Computed values

According to HSE06+D3(BJ), an N vacancy with added H near the interface of h-BN on monolayer MoS2 (1.8 Å into the h-BN from interface 1) (remark: one site in one model; includes a wider rearrangement of the stack; its depth differs with its charge; not checked against measurements) has a binding energy (positive if bound) relative to interstitial H 3.6 Å into the h-BN (Fermi level at mid-gap of monolayer MoS2) of 0.33 eV and a binding energy (positive if bound) relative to interstitial H 3.6 Å into the h-BN (Fermi level at the CBM of monolayer MoS2) of 2.45 eV.